crystal & symmetry & system & functional & result \\
\hline
Rh$_{2}$Co$_{3}$Cu$_{3}$Al$_{8}$ & Pmm2 & [100]–[010] shear strain: +1.12% & DFT-PBEsol & mean distance to the closest neighbouring atom 2.483 Å; minimum first-shell distance around Co 2.441 Å; longest Co bond length in the first coordination shell 2.492 Å \\
LiAlPtSn & F-43m & in the LiMgPtSn lattice & DFT-PBEsol & mean distance to the closest neighbouring atom 2.778 Å; mean Al-site bond distance (CN = 8) 2.778 Å \\